{"compound": "PtGeO4", "space_group": "C2/m", "system": "at T = 600 K", "method": "r2SCAN+rVV10", "median group velocity of heat-carrying phonons along the direction of lowest thermal conductivity [km/s]": 1.3, "median phonon scattering time for heat-carrying modes in the direction of poorest heat conduction [ps]": 28}
{"compound": "calcium chromium selenide CaCr2Se4", "space_group": "P2/m", "system": "at T = 600 K", "method": "DFT (r2SCAN)", "median phonon group velocity (heat-carrying modes, κ_max direction) [km/s]": 1.8, "κ-weighted median phonon lifetime for transport along the most conductive direction [ps]": 5.1}